Calculated properties

Within r²SCAN shifted to the HSE06 gap, rhombohedral Ta₃AsP₆O₂₄ in R3, no. 146 is found to have a n_⊥c (λ = 589 nm) of 1.81 and a refractive index for 589 nm light polarised parallel to the c-axis of 1.80. triclinic C₁₄H₁₄CuN₈O₁₂ in P1̄, no. 2 was studied in r²SCAN+rVV10 shifted to the HSE06 gap, where its index of refraction at 589 nm along a principal axis tilted 26° from a equals 1.54, its n(589 nm) at 46° from c equals 1.88 and its refractive index at 589 nm in a direction 51° from the b axis equals 2.09. triclinic Fe₃Ga₂Si₃ in P1̄, no. 2 was studied in r²SCAN shifted to the HSE06 gap, where its n(589 nm) at 53° from c equals 3.90, its index of refraction at 589 nm along a principal axis tilted 29° from a equals 4.20 and its refractive index at 589 nm in a direction 30° from the b axis equals 4.30. triclinic AgAlSi₃O₈ in P1̄, no. 2 was studied in r²SCAN shifted to the HSE06 gap, where its n(589 nm) at 37° from c equals 1.59, its n(589 nm) at 53° from c equals 1.60 and its refractive index at 589 nm in a direction 30° from the b axis equals 1.60. rhombohedral NaNi₂RuO₆ in R3, no. 146 was studied in r²SCAN+U shifted to the HSE06 gap, where its n_⊥c (λ = 589 nm) equals 4.25 and its refractive index for 589 nm light polarised parallel to the c-axis equals 3.68. Within r²SCAN shifted to the HSE06 gap, monoclinic Gd(OH)Se in P2₁/m, no. 11 is found to have a RI (λ = 589 nm, ⊥ ab plane) of 2.18, a n_b(589 nm) of 2.21 and an index of refraction for a-polarized light (589 nm) of 2.45. Within r²SCAN+rVV10 shifted to the HSE06 gap, tetragonal Cs₂CaCuCl₆ in I4/mmm, no. 139 is found to have a n_⊥c (λ = 589 nm) of 1.80 and a refractive index for 589 nm light polarised parallel to the c-axis of 1.84. Within r²SCAN shifted to the HSE06 gap, monoclinic Cs₂LaPu₃O₁₂ in C2/m, no. 12 is found to have an index of refraction at 589 nm along a principal axis tilted 28° from a of 2.13, a n_b(589 nm) of 2.16 and a n(589 nm) at 62° from c of 2.26. Rb2La2CeS6 in C2/m was studied in r²SCAN+rVV10 shifted to the HSE06 gap, where its RI (λ = 589 nm, ⊥ ab plane) equals 2.09, its index of refraction for a-polarized light (589 nm) equals 2.36 and its n_b(589 nm) equals 2.37. Li3Ce3PaSe8 in R-3m was studied in r²SCAN+rVV10 shifted to the HSE06 gap, where its n_⊥c (λ = 589 nm) equals 2.58 and its refractive index for 589 nm light polarised parallel to the c-axis equals 2.44. Within r²SCAN shifted to the HSE06 gap, trigonal Tl₃AgBe₂F₈ in P3̄m1, no. 164 is found to have a n_⊥c (λ = 589 nm) of 1.77 and a refractive index for 589 nm light polarised parallel to the c-axis of 1.76. NaTbS2 in R-3m was studied in r²SCAN shifted to the HSE06 gap, where its n_⊥c (λ = 589 nm) equals 2.36 and its refractive index for 589 nm light polarised parallel to the c-axis equals 2.22. C7H5NO5Pb in P21/c was studied in r²SCAN+rVV10 shifted to the HSE06 gap, where its refractive index for 589 nm light polarised parallel to the c-axis equals 1.65, its n_b(589 nm) equals 2.00 and its index of refraction for a-polarized light (589 nm) equals 2.09. Within r²SCAN+rVV10 shifted to the HSE06 gap, Ag2TeSeS2 in Cmc21 is found to have an index of refraction for a-polarized light (589 nm) of 3.63, a n_b(589 nm) of 3.06 and a refractive index for 589 nm light polarised parallel to the c-axis of 3.29. triclinic Ag₃Cr(NH₃)₆(CN)₆·2H₂O in P1̄, no. 2 was studied in r²SCAN+rVV10 shifted to the HSE06 gap, where its refractive index at 589 nm in a direction 52° from the b axis equals 1.72, its index of refraction at 589 nm along a principal axis tilted 27° from a equals 1.75 and its n(589 nm) at 32° from c equals 1.81. Within r²SCAN+U shifted to the HSE06 gap, monoclinic MnP₄O₁₁ in P2₁/c, no. 14 is found to have a refractive index (589 nm, nearly ⊥ bc plane) of 1.55, a n_b(589 nm) of 1.57 and a n(589 nm) at 3° from c of 1.58. Within r²SCAN+rVV10 shifted to the HSE06 gap, tetragonal FrRbTl₂Cl₈ in I4̄, no. 82 is found to have a n_⊥c (λ = 589 nm) of 1.80 and a refractive index for 589 nm light polarised parallel to the c-axis of 1.78. Within r²SCAN+U+rVV10 shifted to the HSE06 gap, trigonal CsSrCrCl₆ in P312, no. 149 is found to have a n_⊥c (λ = 589 nm) of 1.67 and a refractive index for 589 nm light polarised parallel to the c-axis of 1.66. Within r²SCAN shifted to the HSE06 gap + SOC, trigonal CaPbMgCl₆ in P3̄1c, no. 163 is found to have a n_⊥c (λ = 589 nm) of 1.90 and a refractive index for 589 nm light polarised parallel to the c-axis of 1.88. Within r²SCAN+rVV10 shifted to the HSE06 gap, tetragonal Rb₂OsO₂Br₄ in I4/mmm, no. 139 is found to have a n_⊥c (λ = 589 nm) of 2.02 and a refractive index for 589 nm light polarised parallel to the c-axis of 2.12. Within r²SCAN+rVV10 shifted to the HSE06 gap, triclinic C₁₅H₁₃IN₂OS in P1̄, no. 2 is found to have a refractive index at 589 nm in a direction 40° from the b axis of 1.63, a n(589 nm) at 32° from c of 2.08 and an index of refraction at 589 nm along a principal axis tilted 50° from a of 2.15. Within r²SCAN+rVV10 shifted to the HSE06 gap, anti-K2NiF4-type Sr₄P₂O is found to have a n_⊥c (λ = 589 nm) of 3.00 and a refractive index for 589 nm light polarised parallel to the c-axis of 2.71. AuO(OH) in P-1 was studied in r²SCAN shifted to the HSE06 gap, where its refractive index at 589 nm in a direction 12° from the b axis equals 2.18, its index of refraction at 589 nm along a principal axis tilted 25° from a equals 2.33 and its n(589 nm) at 17° from c equals 2.56. Within r²SCAN+U+rVV10 shifted to the HSE06 gap, RbKCo2Br8 in P1 is found to have a refractive index at 589 nm in a direction 29° from the b axis of 2.30, an index of refraction at 589 nm along a principal axis tilted 39° from a of 2.40 and a n(589 nm) at 47° from c of 2.43.